Calculated properties

* single Co atom adsorbed at the B step edge (triangular microfacet) of Cu(111): r²SCAN+rVV10 (remark: this method missed its lab check on metal adatoms) atomic adsorption energy at the ascending step edge, relative to the free atom (negative if bound) -3.899 eV